Q: What does HSE06 (partly with r²SCAN force constants) + T-matrix and Boltzmann transport give for the In(C) defect in 3C-silicon carbide (charge +2, 3 unpaired electrons, no free-carrier scattering, 1e20 defects/cm³) (remark: the same calculation in r2SCAN missed its lab check on dopants that give free carriers; the defect's scattering is probably a little low; leaves out scattering by the defect's spin or reorientation; may not be converged in the phonon mesh; from a small supercell, whose images affect the defect strongly)?
A: The lattice thermal conductivity at 300 K (free paths limited by boundaries to 20 nm) is 28.7 W/(m K), the lattice thermal conductivity at 300 K (free paths limited by boundaries to 100 nm) is 61.6 W/(m K) and the lattice thermal conductivity at 300 K (free paths limited by boundaries to 1000 nm) is 101 W/(m K).

Task: estimate the PBEsol (partly with r²SCAN force constants) + T-matrix and Boltzmann transport result for the As(In) defect in rhombohedral ZnInGaO4 (indium gallium zinc oxide) (No. 160) (ordered model, charge +2, no free-carrier scattering, 1e20 defects/cm³, averaged over directions) (remark: the same calculation in r2SCAN missed its lab check on dopants that give free carriers; the defect's scattering is probably a little low; the real, disordered material conducts heat much less well).
Answer: lattice thermal conductivity at 300 K (free paths limited by boundaries to 20 nm) 4.80 W/(m K), lattice thermal conductivity at 300 K (free paths limited by boundaries to 100 nm) 8.23 W/(m K) and lattice thermal conductivity at 300 K (free paths limited by boundaries to 1000 nm) 14.0 W/(m K)

Q: What does PBEsol (partly with r²SCAN force constants) + T-matrix and Boltzmann transport give for P on Ga's site in zinc-blende GaAs (F-43m) (charge +2, no free-carrier scattering) (remark: the same calculation in r2SCAN missed its lab check on dopants that give free carriers; the defect's scattering is probably a little low)?
A: The lattice thermal conductivity at 300 K (1e17 defects/cm³) is 35.9 W/(m K), the lattice thermal conductivity at 300 K (1e18 defects/cm³) is 35.8 W/(m K), the lattice thermal conductivity at 300 K (1e19 defects/cm³) is 34.7 W/(m K), the lattice thermal conductivity at 300 K (1e20 defects/cm³) is 28.2 W/(m K) and the lattice thermal conductivity at 300 K (1e21 defects/cm³) is 16.5 W/(m K).

Task: estimate the PBEsol (partly with r²SCAN force constants) + T-matrix and Boltzmann transport result for the In(Si) defect in beta-silicon nitride (charge -1, no free-carrier scattering, 1e20 defects/cm³, averaged over directions) (remark: the same calculation in r2SCAN missed its lab check on dopants that give free carriers; the defect's scattering is probably a little low; may not be converged in the phonon mesh; this method makes the pure crystal's conductivity far too high).
Answer: lattice thermal conductivity at 300 K (free paths limited by boundaries to 20 nm) 15.3 W/(m K), lattice thermal conductivity at 300 K (free paths limited by boundaries to 100 nm) 25.5 W/(m K) and lattice thermal conductivity at 300 K (free paths limited by boundaries to 1000 nm) 36.5 W/(m K)

Task: estimate the PBEsol (partly with r²SCAN force constants) + T-matrix and Boltzmann transport result for Er on In's site in zinc-blende InP (F-43m) (neutral, 1e20 defects/cm³) (remark: the same calculation in r2SCAN missed its lab check).
Answer: lattice thermal conductivity at 300 K (free paths limited by boundaries to 20 nm) 3.60 W/(m K), lattice thermal conductivity at 300 K (free paths limited by boundaries to 100 nm) 7.38 W/(m K) and lattice thermal conductivity at 300 K (free paths limited by boundaries to 1000 nm) 13.0 W/(m K)

Task: estimate the HSE06 (partly with r²SCAN force constants) + T-matrix and Boltzmann transport result for Mg on Ga's site in β-Ga2O3 (C2/m) (octahedral Ga site, charge -1, no free-carrier scattering, averaged over directions) (remark: the same calculation in r2SCAN missed its lab check on dopants that give free carriers; the defect's scattering is probably a little low).
Answer: lattice thermal conductivity at 300 K (1e17 defects/cm³) 16.2 W/(m K), lattice thermal conductivity at 300 K (1e18 defects/cm³) 16.2 W/(m K), lattice thermal conductivity at 300 K (1e19 defects/cm³) 16.2 W/(m K), lattice thermal conductivity at 300 K (1e20 defects/cm³) 15.6 W/(m K) and lattice thermal conductivity at 300 K (1e21 defects/cm³) 12.5 W/(m K)

Q: What does HSE06 (partly with r²SCAN force constants) + T-matrix and Boltzmann transport give for Co on Al's site in wurtzite AlN (P63mc) (neutral, 4 unpaired electrons, 1e20 defects/cm³) (remark: the same calculation in r2SCAN missed its lab check; leaves out scattering by the defect's spin or reorientation)?
A: The lattice thermal conductivity at 300 K (perpendicular to c) is 175 W/(m K) and the lattice thermal conductivity at 300 K (along c) is 173 W/(m K).

Task: estimate the HSE06 (partly with r²SCAN force constants) + T-matrix and Boltzmann transport result for interstitial Al in bixbyite In2O3 (Ia-3) (charge +3, no free-carrier scattering) (remark: the same calculation in r2SCAN missed its lab check on dopants that give free carriers; the defect's scattering is probably a little low; rough, as it's largely extrapolated to long waves).
Answer: lattice thermal conductivity at 300 K (1e21 defects/cm³) 4.26 W/(m K)